* MgSc2O (R3m), (11-20) surface, 6.4 Å film: r2SCAN+D3(BJ) density of states within about 0.2 eV of the Fermi level 0.868 states/eV per atom
* Pt9Ge5As (Cmcm), far pair: PET-OMat-S (machine-learned potential) interaction energy of the pair (negative for attraction) 0.003 eV
* K2HgTe2 (C2/m), (010) surface, 7.0 Å film: r2SCAN electron affinity 2.7 eV
* SrCaGe (P31m): PBEsol theoretical gap between filled and empty levels 0.000 eV